DFT results

| Compound | Symmetry | System | Theory | Remark | Result |
|---|---|---|---|---|---|
| half-Heusler HfPdSn | F-43m | element: Hf | r²SCAN, initial state alone | - | average Hf 4f7/2 binding energy in the initial-state approximation 15.02 eV; site-to-site spread (max − min) of Hf 4f7/2 binding energies in the initial-state approximation 0.00 eV |
| Y2ScN3 | P-3m1, no. 164 | - | HSE06 | - | lattice thermal conductivity along the most conductive direction at 300 K from the Boltzmann transport equation with HSE06 12.74 W/mK |
| Cs3TaNb2O6F6 | Pc, no. 7 | - | r2SCAN | - | magnetization M 0.00 μB per atom |
| La2BiO2 | Ibam | - | r²SCAN+rVV10 | - | density 7.34 g/cm^3; cohesive energy 6.29 eV atom⁻¹ |
| chalcopyrite CuGaSe2 | I-42d, no. 122 | - | r2SCAN | - | G-modulus 32 GPa; Young's modulus 84 GPa |
| Ni5SiTe2 | I4/mmm, no. 139 | - | r²SCAN+rVV10 | - | density 7.70 g/cm^3; cohesive energy 4.64 eV atom⁻¹; DOS(EF) 0.497 per eV per atom |
| Sc7ZrO4 | P1, no. 1 | - | r2SCAN | - | formation energy per atom -2.08 eV atom⁻¹ |
| Ag3Mg2In3S8 | R-3m, no. 166 | - | r2SCAN | - | cell volume per atom 19.4 Å^3/atom |
| Ti3Ru3SiP2 | P-62m | - | r²SCAN+rVV10 | - | density 7.20 g/cm^3; E_hull (compound itself excluded from the hull) 21 meV atom⁻¹; cohesive energy 6.28 eV atom⁻¹; DOS(EF) 0.59 per eV per atom |
| (31-2) Sm4TaN5 surface | C2/m, no. 12 | - | r2SCAN | - | E_vac − EF 1.78 eV |
| HgNiPtO4 | P4122, no. 91 | temperature: 300, grain: 50 | Boltzmann equation in r²SCAN+U | without scattering by spins | Tr(κph)/3 at 300 K from the phonon Boltzmann equation at the r2SCAN+U level 2.86 W/mK; lattice thermal conductivity along the least conductive direction at 300 K (BTE, r2SCAN+U) 2.66 W/mK; κL,max/κL,min at 300 K from the r²SCAN+U phonon BTE 1.23; average lattice thermal conductivity at 300 K for a grain size of 50 nm (r2SCAN+U) 1.8 W/mK |
| InGeSe3 | R-3 | - | HSE06+D3 | - | wavenumber of the most intense Raman band calculated with HSE06 164 1/cm; Raman scattering efficiency of the strongest peak above 50 cm⁻¹ (HSE06) 6582.8 10⁻⁹ per cm and steradian; HSE06 Raman efficiency summed over all non-longitudinal modes above 50 cm⁻¹ 11670.0 10⁻⁹ per cm and steradian; HSE06 area fraction of the strongest peak in the Raman spectrum 56 %; HSE06 maximum zone-center phonon frequency without the non-analytical term correction 332 1/cm |
| AlSbO4 | P2/c, no. 13 | wavelength: 193, thickness: 2000, diameter: 80, bias: 5, gap: HSE06, bands: semilocal | AMSET (on r²SCAN's bands) | - | μe in the photodiode 267.6 cm²/(V s); hole mobility in the photodiode 9.3 cm²/(V s) |
| CsAu3Ga4 | P4/mmm | - | r²SCAN+rVV10 | - | formation energy per atom -0.21 eV atom⁻¹ |
| NiGa2O4 | Imma, no. 74 | - | r²SCAN+U+rVV10 | - | formation energy per atom -1.95 eV atom⁻¹ |
| TaON | P21/c, no. 14 | - | r2SCAN | - | formation energy per atom -2.12 eV atom⁻¹ |
| Lu2Hf2O7 | C2/m, no. 12 | - | r2SCAN | - | magnetization M 0.00 μB per atom |
| Be2AlVO6 | Cm, no. 8 | - | G₀W₀@r²SCAN | - | computed Eg^dir (G0W0+SOC) 1.97 eV; lowest direct bandgap relative to the fundamental bandgap (one-shot GW with spin-orbit interaction) 0.20 eV |
| ZnSc2Mo3N6 | P3m1 | wavelength: 633, thickness: 10 | r²SCAN+rVV10 | - | lowest plasma energy ħω_p over all polarisations 2.67 eV; intermediate-to-maximum principal plasma frequency ratio 0.90; reflectance (633 nm) 34 %; localised surface plasmon Q factor (−ε1/ε2) for 633 nm light 0.00; CIELAB lightness 66; CIELAB red–green component 0.00 |
| Cd2SnTe3 | R3m, no. 160 | - | DD-RSH-CAM with spin-orbit coupling | - | computed band gap Eg 1.23 eV |
| Ba3Y4O9 | R32, no. 155 | - | r2SCAN | - | cell volume per atom 17.1 Å^3/atom |
| FeNiSb6 | C2/m, no. 12 | - | r2SCAN | - | incompressibility 88 GPa |
| KSr2Ta3O9 | P63/mmc, no. 194 | - | r2SCAN | - | formation energy per atom -3.03 eV atom⁻¹ |
| ZrN | P63/mmc | wavelength: 800, thickness: 10 | PBEsol | - | CIELAB b* 3; CIELAB chroma 3; integrated solar absorptance A_sol of an optically flat surface 52 %; visible light transmission (VLT) at 10 nm film thickness 52 %; width of the spectral range with hyperbolic behavior 0.15 eV; absolute reflectance anisotropy between polarizations at 800 nm 60 points |